Calculated properties

When the Mg_In defect in GaInZnO4 (R3m) (ordered structure, +1 charge state) is calculated with HSE06, the Mg–O distance (6th nearest O atom) is 2.20 Å and the bond-stretching force constant k between Mg and its 6th closest O atom is -0.1 eV/Å².